Calculated properties

We ran r2SCAN+rVV10 on magnesium selenide (MgSe) in P6₃/m and found that its root mean square atomic displacement (Mg, ∥ c, 298 K) is 0.133 angstrom, its r.m.s. amplitude of thermal vibration of Mg transverse to the c-axis at T = 298 K is 0.143 angstrom, its root mean square atomic displacement (Se, ∥ c, 298 K) is 0.126 angstrom and its r.m.s. amplitude of thermal vibration of Se transverse to the c-axis at T = 298 K is 0.144 angstrom.